First-principles data

An O atom (bonded to 3 In and 1 Ga; to 2 In and 1 Ga without the defect; 2.31 Å from the defect) at an O vacancy (charge +2; the missing O was bonded to 2 In and 1 Ga; nearest metals Ga at 1.8 Å, In at 2.0 Å, In at 2.5 Å, In at 3.4 Å and Zn at 3.5 Å) in a-In–Ga–Zn–O with cation ratio In:Ga:Zn = 3:1:1 was studied in r2SCAN (remark: not checked against measurements; a learned potential made the glass; includes a lasting rearrangement of the glass; without the cell's charged background, about 0.2 eV higher per unit of positive charge; with the core hole its sign may differ), where its initial-state ΔBE(O 1s) vs. the O mean in the defect-free film equals 0.73 eV and its initial-state O 1s core-level binding energy shift relative to the same atom in the defect-free structure equals 0.88 eV.
Within r2SCAN+rVV10//rev-vdW-DF2, SiHCH3* → SiCH3* + H* on Si-terminated HfSi(210) (b < c < a) (remark: the same calculation in rev-vdW-DF2 missed its lab check) is found to have a transition-state energy relative to the adsorbed reactant of 0.60 eV.
Within HSE06 on r2SCAN geometries, an O atom (bonded to 1 In and 2 Ga; 3.55 Å from the defect) at interstitial H (charge +1; as a hydroxyl; nearest metals Ga at 2.2 Å, Ga at 2.4 Å, Zn at 2.5 Å, In at 3.0 Å and In at 3.0 Å) in amorphous In-Ga-Zn oxide (In:Ga:Zn = 3:2:1) (remark: such values missed their lab check; a learned potential made the glass) is found to have a ¹⁷O quadrupolar coupling constant C_Q of 6.05 MHz.
Within DD-r2SCAN, the H_i–O_i pair in monoclinic HfO2 (net spin 0 μB at charge +1 and 1 μB at charge 0, in a metastable form at charge 0) (remark: a lower electronic state was found; one charge is never the lowest (negative U); from an extrapolated curve; such values missed their lab check) is found to have a Franck–Condon shift d_FC in charge state 0, from the geometry of charge state +1 of 4.04 eV and a Huang–Rhys S of the final charge state 0 after a vertical transition at the geometry of charge state +1 of 120.
Within RPBE//rev-vdW-DF2, the reaction Al(CH3)2Cl* → Al(CH3)2* + Cl* on Al-terminated RuAl(100) precovered with 2.5 Me-amd per nm² (1.61 nm² cell, Me-amd: N,N'-dimethylacetamidinate) (remark: the saddle has no imaginary mode on a rigid slab; the layer rearranges into a higher form than its reference, and a lower one may exist; the reactant is unbound in this method, so this means little) is found to have a transition-state energy relative to the adsorbed reactant of 0.37 eV.
Within PBE0-D3(BJ)//ωB97X-D3(BJ), the gas-phase dissociative electron attachment e⁻ + WCl5(NCMe) → WCl4(NCMe)⁻ (rearranged) + Cl (NCMe: acetonitrile) (remark: not checked against measurements) is found to have a thermodynamic threshold energy at 0 K of 0.37 eV.
A surface O atom (bonded to Ga, and to Hf of the adsorbate; 0.3 Å below the adsorbate-free surface's top heavy atom) beside the adsorbed product of the step O-H* + O-Hf(NEtMe)3* → (O)2Hf(NEtMe)2* + HNEtMe (earlier: Hf(NEtMe)4 binds at O-H and loses NEtMe as HNEtMe) on amorphous InGaZnO4 with 6.9 OH per nm² (coverage 0.86 per nm²) was studied in HSE06 ΔSCF on r2SCAN+rVV10 geometries (remark: its lab check passed, but had no case like this; one small patch, and a learned potential made the glass; the surface is metastable, as it has a lower form; the product may have lower forms), where its O 1s core ionization energy (relative to the vacuum level of the surface with no adsorbate, calibrated using one experimental peak) equals 534.45 eV and its XPS chemical shift of O 1s from the substrate component equals -0.09 eV.
A Zn atom (bonded to 4 O; 3.43 Å from the defect) at an O vacancy with one H 2.1 Å away (charge -1; as H on metal; the missing O was bonded to 2 Ga and 1 Zn; the metals nearest to the vacant site are Ga at 1.4 Å, Ga at 1.4 Å, Zn at 2.1 Å, In at 3.1 Å and Zn at 3.1 Å) in a-In–Ga–Zn–O with cation ratio In:Ga:Zn = 1:1:2 was studied in LAK on r2SCAN geometries (remark: such values missed their lab check; a learned potential made the glass; metals trap two of the electrons, and in HSE06 such forms are almost never as stable as charge +1), where its C_Q(⁶⁷Zn) equals -16.8 MHz.
the reaction Ti(CH3CH(CH3)O)4* → Ti(CH3CH(CH3)O)3(CH3C(CH3)O)* + H* on Si-terminated C54-TiSi2(111) precovered with 7.7 Cl per nm² (1.82 nm² cell) was studied in r2SCAN+rVV10//rev-vdW-DF2 (remark: the same calculation in rev-vdW-DF2 missed its lab check on clean surfaces' barriers; the surface itself rearranges; an adsorbed state may be short-lived; the layer rearranges into a higher form than its reference, and a lower one may exist; may include a further rebuilding of the surface), where its transition-state energy relative to the adsorbed reactant equals 1.43 eV.
the reaction 17/8 Mo5Si3(s) + Mo(PF3)6(g) → 15/8 Mo3Si(s) + 6 MoP(s) + 9/2 SiF4(g) was studied in r2SCAN+rVV10//rev-vdW-DF2 (remark: this method missed its lab check, putting depositions too far uphill), where its electronic contribution to the reaction energy equals -16.38 eV, its reaction free energy ΔG(T = 200 °C, p_i = 1 bar for each gas) equals -18.72 eV, its reaction free energy ΔG(T = 300 °C, p_i = 1 bar for each gas) equals -19.16 eV and its reaction free energy ΔG(T = 400 °C, p_i = 1 bar for each gas) equals -19.60 eV.
Within harmonic transition-state theory on r2SCAN+rVV10//rev-vdW-DF2, the reaction SiCl4* → SiCl3* + Cl* on Si-terminated tetragonal MoSi2(112) precovered with 1.8 C6H6 per nm² (1.65 nm² cell) (remark: the same calculation in rev-vdW-DF2 missed its lab check on clean surfaces' barriers; may be too fast, as any rise to the separated fragments isn't counted) is found to have a log10(k_1/s⁻¹), forward step, T = 200 °C of 3.6, a log10(k_1/s⁻¹), forward step, T = 300 °C of 5.1, a log10(k_1/s⁻¹), forward step, T = 400 °C of 6.1 and a log10 of the reactive sticking coefficient at 300 °C, neglecting site blocking by the layer of -6.2.
Within LAK + Landauer transport, Sn at the Σ9 (114)[1-10] symmetric tilt grain boundary in fcc Ir (substituting for Ir, 3.19 solute atoms per nm²) (remark: the same calculation in r2SCAN missed its lab check on pure metals' clean boundaries; a lower structure may exist; may not be converged) is found to have an increase in resistance-area product over the clean boundary of 0.069 fΩ m², a specific resistance (resistance × area) of 0.639 fΩ m², a ⟨R⟩, average electron reflection probability of 56.4 % and a Landauer–Büttiker conductance per unit area of 0.8818 ×10¹⁵ S/m².